First-principles data

| compound | space group | system | theory | remark | result |
|---|---|---|---|---|---|
| TaTiN<sub>2</sub> | I4<sub>1</sub>/amd, #141 | Na substitutional on Ti, alloy with ordered site occupancies | r2SCAN | not checked against measurements | Na impurity formation energy, referenced to bulk Na and bulk Ti 1.55 eV |
| α-cristobalite SiO<sub>2</sub>(101) slab with 4.9 single Si–OH groups per square nanometer of surface | - | reaction O-SiMe(NMe2)2* + H2O → O-SiMe(NMe2)(OH)* + HNMe2 (co-reactant's ligand exchange; following O-H* + SiMe(NMe2)3 → O-SiMe(NMe2)2* + HNMe2; the grafted Si is bonded to one O of the surface), calculated in a cell of 1.63 square nanometers | HSE06-D3(BJ)//r2SCAN+rVV10 with a ωB97M-V cluster correction | not checked against measurements; includes a rearrangement after desorption; the by-product is still bonded | ΔE for desorption of the volatile product -0.36 eV |
| baddeleyite (ZrO<sub>2</sub>) | - | defect pair of a Si substitutional on Zr and a Ca substitutional on Zr, charge -1, spin 1/2, about C1 symmetry, nucleus: O with 1 O at 2.13 Å and 3 Zr at 2.18 to 2.26 Å, with the most spin | DD-PBE0 on HSE06 geometries | this charge is never the stable one | a<sub>iso</sub>(¹⁷O) -66.7 MHz; electron–nuclear dipolar coupling constant T for ¹⁷O (A∥ = A<sub>iso</sub> + 2T) -101 MHz; ¹⁷O nuclear quadrupole coupling e²Qq/h -10.4 MHz; site spin magnetisation (Voronoi-cell integration) 0.644 electrons |
| beta-Ga<sub>2</sub>O<sub>3</sub> | C2/m, #12 | defect pair of a H interstitial defect and a missing Ga atom, 4-coordinate Ga site, mean Ga–O bond length 1.84 Å, spin-only moments 1 μB (charge -1) and 0 μB (charge -2), charge -2 in a higher-lying local minimum | HSE06 | such values missed their lab check | structural relaxation energy of the q = -1 state from the atomic positions of the q = -2 state 1.23 eV; S<sub>HR</sub> in charge state -1, from the geometry of charge state -2 30; ħω_eff, charge state q = -1, along the -1/-2 configuration coordinate 36 meV; structural relaxation energy of the q = -2 state from the atomic positions of the q = -1 state 1.31 eV; S<sub>HR</sub> in charge state -2, from the geometry of charge state -1 29; ħω_eff, charge state q = -2, along the -1/-2 configuration coordinate 40 meV |
| V_Ga near the interface of pseudomorphic Al<sub>0.5</sub>Ga<sub>0.5</sub>N on GaN(0001) | - | GaN side of interface 1, the Ga-face (0001) of GaN facing Al<sub>0.5</sub>Ga<sub>0.5</sub>N, 1.0 Å in, 4 N neighbours | TASK | one site in one model; a broken-symmetry spin state; the same calculation in HSE06 missed its lab check | defect effective U parameter centered on charge state 0 0.85 eV |
| Ru(0001) with 1 ML of H in fcc sites | - | C atom (in a molecule with no bond to the surface; bonded to 3 H and Si; one of 3 alike) of intact adsorbed trimethyl(pyrrolidino)silane, adsorbed at a surface density of 0.99 × 10¹⁴ per cm² | PBEsol ΔSCF on r2SCAN+rVV10 geometries | its lab check passed, but had no case like this; the hole is probably overscreened in this small cell | C 1s binding energy (referenced to the Fermi level, calibrated to one measured line) 283.78 eV |
| surface reaction O<sub>3</sub>_ads → O<sub>2</sub>_ads + O_ads on Ir(211) with 9.1 × 10¹⁴ cm⁻² of preadsorbed O | - | 1.09 nm² of surface per periodic cell | optB88-vdW//rev-vdW-DF2 | the same calculation in rev-vdW-DF2 missed its lab check on clean surfaces' barriers; the layer rearranges into a higher form than its reference, and a lower one may exist; an adsorbed state may be short-lived; it may split as it lands; the layer has a lower arrangement that the search missed; the search may have missed a lower arrangement of the layer; no saddle, as the path falls straight to the products | E<sub>a</sub> along the proposed path (from the adsorbed reactant) 0.18 eV |
| anatase TiO<sub>2</sub> co-doped with 2 Ga and 1 Mo on Ti sites per 16 formula units | - | relaxed to zero stress, lowest-energy configuration sampled | r2SCAN+rVV10 | this method missed its lab check; these methods wrongly put other TiO2 phases below rutile | relative energy (rutile = 0) 34.0 meV per formula unit |
| added Ta atom in a-NbN | - | seeded in the largest open-volume sites and relaxed, site-averaged | r2SCAN | a learned potential made the glass | Ta Bader charge in the transition state for the lowest-barrier migration hop 1.51 e; volume assigned to tantalum by Bader partitioning at the transition state of the lowest-activation-energy hop 14.5 Å^3; μ(Ta) at the saddle point, lowest-barrier hop 0 μ_B; shortest interatomic distance to Ta at the saddle point of the minimum-barrier jump 1.97 Å |
| BN | F-43m, #216 | defect pair of a H interstitial defect and a missing B atom, charge 0, spin 1, about C3v symmetry, nucleus: N with 4 B at 1.56 to 1.58 Å, 2.45 Å from the atom with the most spin, mean of 3 alike | r2SCAN on HSE06 geometries | - | ¹⁴N quadrupole coupling constant e²qQ/h 0.16 MHz; site spin magnetisation (Voronoi-cell integration) 0.036 electrons |
| amorphous In-Ga mixed oxide with a molar In-to-Ga ratio of 3:1 | - | O atom (bonded to 3 In; 2.96 Å from the defect) at an O vacancy with one H 3.6 Å away (charge -1; as H on metal; the missing O was bonded to 3 In and 1 Ga; the metals nearest to the vacant site are Ga at 1.3 Å, In at 1.7 Å, In at 2.6 Å, In at 2.6 Å and In at 3.7 Å) | HSE06 on r2SCAN geometries | such values missed their lab check; a learned potential made the glass; metals trap two of the electrons, and in HSE06 such forms are almost never as stable as charge +1 | C_Q(¹⁷O) 5.02 MHz |
| orthorhombic Sb<sub>2</sub>Se<sub>3</sub> | - | Al substitutional on Sb, Wyckoff position 4c, 5-fold coordinated by Se, mean distance 2.84 Å, elemental reservoirs | HSE06 | not checked against measurements | defect formation energy E^f for a mid-gap Fermi level -1.35 eV; stable charge state q at midgap E<sub>F</sub> 0.00 e; E<sub>form</sub> at the VBM (q = 0) -1.35 eV |
| amorphous In-Zn mixed oxide with a molar In-to-Zn ratio of 2:1 | - | In atom (bonded to 5 O; to 6 O without the defect; 2.68 Å from the defect) at interstitial H (charge -1; as H on metal; nearest metals In at 1.8 Å, Zn at 2.2 Å, Zn at 2.5 Å, In at 2.7 Å and In at 3.0 Å) | r2SCAN | such values missed their lab check, which had only other elements; a learned potential made the glass; usually not the lowest form at this charge; includes a lasting rearrangement of the glass | ¹¹⁵In nuclear quadrupole coupling constant (C_Q) -166 MHz; quadrupolar asymmetry 0.72 |
| sapphire (Al<sub>2</sub>O<sub>3</sub>) | - | defect pair of a Zr substitutional on Al and a N substitutional on O, charge -1, spin 1/2, about C1 symmetry, nucleus: O with 3 Al at 1.80 to 1.95 Å and 1 Zr at 2.09 Å, 2.09 Å from the atom with the most spin | r2SCAN on HSE06 geometries | - | ¹⁷O nuclear quadrupole coupling e²Qq/h 2.26 MHz; site spin magnetisation (Voronoi-cell integration) 0.072 electrons |
| the gas-phase oxidative addition Pt(CH3)2(CO) + N2H4 → Pt(CH3)2(NH2)2(CO) | - | - | ωB97M-V//ωB97X-D3(BJ) | this method missed its lab check on activation energies; spin-contaminated | enthalpy of the singlet transition state relative to the separated reactants at 298 K 141.2 kJ/mol |
| Mo/Os(0001) (single adatom, B step, triangular microfacet) | - | - | transition-state theory on PBEsol with r2SCAN+rVV10's prefactor | the same calculation in r2SCAN+rVV10 missed its lab check on barriers | single-path rate of adatom descent at the step via the hopping mechanism at 25 °C 0.026 s⁻¹; single-path rate of adatom descent at the step via the hopping mechanism at 100 °C 18 s⁻¹; single-path rate of adatom descent at the step via the hopping mechanism at 250 °C 32000 s⁻¹; single-path rate of adatom descent at the step via the hopping mechanism at 400 °C 2e+06 s⁻¹ |
| Re | P6<sub>3</sub>/mmc, #194 | tensile loading in the [2-1-10] direction, uniaxial stress state | r2SCAN | in r2SCAN the structure is unstable, or nearly so, even before it's strained; the structure may change to another form before the highest stress | transverse strain perpendicular to the loading direction and to [0001] at 8.1% tensile strain -3.1 %; transverse strain perpendicular to the loading direction and to [0001] at 8.8% tensile strain -3.3 %; transverse strain perpendicular to the loading direction and to [0001] at 10% tensile strain -3.8 %; transverse strain perpendicular to the loading direction and to [0001] at 12.5% tensile strain -4.9 %; transverse strain perpendicular to the loading direction and to [0001] at 14.2% tensile strain -5.7 %; transverse strain perpendicular to the loading direction and to [0001] at 15% tensile strain -6.1 % |
| amorphous InGaZnO_x (In/Ga/Zn molar ratio 5/1/6) | - | O atom (bonded to 2 In and 2 Zn at 1.99 to 2.27 Å), quenched, defect-free, sample ID 6 | r2SCAN | such values missed their lab check; a learned potential made the glass | C_Q(¹⁷O) 4.47 MHz; quadrupolar asymmetry 0.70 |
| missing O atom with F added near the Al<sub>2</sub>O<sub>3</sub>/4H-SiC(0001) interface | - | 0.8 Å into a-Al<sub>2</sub>O<sub>3</sub> from interface 1, Al<sub>2</sub>O<sub>3</sub>/4H-SiC(0001) (Si face) | HSE06 | one site in one model; includes a wider rearrangement of the stack; not checked against measurements | binding energy (positive if bound) relative to interstitial F 2.8 Å into the amorphous Al2O3 (Fermi level at mid-gap of 4H-SiC) 1.74 eV; binding energy (positive if bound) relative to interstitial F 2.8 Å into the amorphous Al2O3 (Fermi level at the CBM of 4H-SiC) -1.02 eV |
| rutile GeO2 | P42/mnm | Tc on Ge's site, charge +2, spin 1/2, about D2h symmetry, nucleus: Ge with 6 O at 1.84 to 1.92 Å, 2.96 Å from the atom with the most spin, mean of 2 alike | PBEsol on HSE06 geometries | - | ⁷³Ge quadrupolar coupling constant 11.1 MHz; site spin magnetisation (Voronoi-cell integration) 0.021 electrons |
| reaction Ni(PF3)* → Ni* + PF3* on Ni-terminated δ-Ni2Si(100) (axes b < a < c) precovered with 1.9 PF3 per nm² | - | 1.05 nm² of surface per periodic cell | RPBE//rev-vdW-DF2 | this method puts whole depositions too far uphill | reaction energy E<sub>rxn</sub>, non-interacting separate adsorbates 0.11 eV |
| rutile TiO2 | P42/mnm | Co on Ti's site, charge -1, spin 2, about D2h symmetry, nucleus: Ti with 6 O at 1.90 to 1.99 Å, 2.93 Å from the atom with the most spin, mean of 2 alike | r2SCAN on HSE06 geometries | the ground state is unsure | site spin magnetisation (Voronoi-cell integration) -0.002 electrons |
| AlN(0001) with 0.75 ML NH<sub>2</sub> and 0.25 ML NH<sub>3</sub> together capping every top Al atom | - | C atom (in CO2; bonded to 2 O, and to N of the surface) of reacted CO2 (turned into CH2NO2 (with NH2 from the slab, on Al)), adsorbed at a surface density of 1.00 × 10¹⁴ per cm² | HSE06 ΔSCF on r2SCAN+rVV10 geometries | its lab check passed, but had no case like this; the slab has an unscreened polarization field; the slab's own field lowers the top's lines by roughly 0.55 eV against the substrate's; other products may be lower; less sure, as electrons probably drifted into a level that the hole pulls down | C 1s binding energy (referenced to the vacuum level of the adsorbate-free surface, calibrated to one measured line) 293.72 eV |
| Cu | Fm-3m | Mn-F pair (Mn on Cu's site and F on Cu's site), 108-site supercell, 4.59 Å apart, on lattice sites 4.37 Å apart, sharing no host neighbours | r2SCAN | - | excess relaxation volume of the pair over the two separated defects combined 0.0 Å^3; max. displacement of a matrix atom 0.06 Å; Mn Bader charge 0.72 e; shortest manganese-copper distance 2.55 Å; off-center displacement of Mn 0.01 Å; F Bader charge -0.75 e |
| the gas-phase ligand exchange Pt(CH3)3Cp + AlCl3 → Pt(CH3)2CpCl + Al(CH3)Cl2 | - | - | ωB97X-D3(BJ) | - | activation entropy ΔS‡ at 298 K and 1 bar for the singlet pathway from isolated reactants -191.1 J/(mol K); ZPE(TS) − ΣZPE(isolated reactants) for the singlet path 1.0 kJ/mol |
| InP:Ca (F-43m, [Ca] = 1.2×10²¹ cm⁻³, 6.25% of the In sublattice) | - | regular array of uncharged dopant atoms, r2SCAN+rVV10-optimized cell of the undoped host, spin-orbit effects omitted | r2SCAN | not checked against measurements | distance of E<sub>F</sub> below the VB edge 0.206 eV; conduction band edge energy measured from the Fermi level 1.445 eV |
| AsH<sub>3</sub> on clean Al(111) | - | molecular adsorption, coverage 0.91 nm⁻² | r2SCAN+rVV10 | - | adsorbate-induced work function change -0.51 eV |
| amorphous In-Zn oxide (In:Zn = 1:5) | - | Zn atom (neighbours O at 1.93, 1.96 and 2.01 Å; H at 1.75 Å; nearest metal Zn at 2.85 Å; 1.75 Å from the defect) at an O vacancy holding one H (charge +1; as H on metal; the missing O was bonded to 2 In and 2 Zn; nearest metals Zn at 2.0 Å, Zn at 2.0 Å, In at 2.2 Å, In at 2.9 Å and Zn at 3.2 Å) | HSE06 ΔSCF on r2SCAN geometries | not checked against measurements; a learned potential made the glass; without the cell's charged background, about 0.2 eV higher per unit of positive charge | E<sub>B</sub>(Zn 2p) − ⟨E<sub>B</sub>(Zn 2p, defect-free film)⟩ 0.25 eV |
| ZnO | - | defect pair of a Li substitutional on Zn and an Al substitutional on Zn, charge 0, Cs symmetry, local vibrational mode: the 4th highest of 10, mostly of atoms other than the defect's Al and Li | r2SCAN | - | KE(O)/KE(mode) for O at 1.80 Å from defect Al (higher ratio of 2 such atoms) 0.36; fraction of the mode's kinetic energy on an O atom 1.80 Å from the defect's Al (smaller fraction of 2 such atoms) 0.23; mode kinetic energy fraction on O at 1.79 Å from the defect's Al 0.22; mode kinetic energy fraction on O at 1.76 Å from the defect's Al 0.10; kinetic energy distribution (KED) fraction for the Al atom in the defect 0.04 |
| ferroelectric orthorhombic HfO<sub>2</sub> | - | defect pair of an Y substitutional on Hf and a Ti substitutional on Hf, charge 0, spin 1/2, about C1 symmetry, nucleus: O with 3 Hf at 2.05 to 2.15 Å, 2.71 Å from the atom with the most spin | PBEsol on HSE06 geometries | a lower, rearranged state exists; the electron may be partly the host's own | a<sub>iso</sub>(¹⁷O) -4.48 MHz; electron–nuclear dipolar coupling constant T for ¹⁷O (A∥ = A<sub>iso</sub> + 2T) -9.44 MHz; ¹⁷O nuclear quadrupole coupling e²Qq/h 0.83 MHz; site spin magnetisation (Voronoi-cell integration) 0.059 electrons |
| clean GaAs(001)-c(4×4)β | - | reaction NH3(g) → NH2* + H* (dissociative adsorption) at the two atoms of one dimer (bare As and bare As), the dimer is the middle one of its block, 1.28 nm² cell | r2SCAN+rVV10 | - | zero-point energy correction to the activation energy from the adsorbed state -0.14 eV; zero-point correction to E<sub>TS</sub>, with the separated reactants as the zero of energy -0.10 eV; ZPE correction to the adsorption energy of the unreacted adsorbed state 0.04 eV |
| AlGa<sub>3</sub>P<sub>4</sub> | P-43m, #215 | Cu substitutional on Ga, alloy with ordered site occupancies | HSE06 | less sure for a partly filled d or f shell; this method missed its lab check | (0/-) thermodynamic transition level above the valence band edge 0.47 eV; (0/-) thermodynamic transition level below the conduction band edge 1.81 eV; (-/2-) thermodynamic transition level above the valence band edge 0.99 eV; (-/2-) thermodynamic transition level below the conduction band edge 1.29 eV |